DFT results

ordered In₀.₅Ga₀.₅P₀.₇₅As₀.₂₅ (Amm2), neutral point defect V_P (site 2 of 2), 32-atom supercell, referenced to the pure elements
functional: HSE06 hybrid DFT
remark: doubtful: it includes the strain energy of another functional's geometry
formation energy: 2.80 eV

Zr₄CO (Pnc2), neutral point defect V_O, 24-atom supercell, referenced to the pure elements
functional: SevenNet-l3i5 (machine-learned potential)
formation energy: 5.31 eV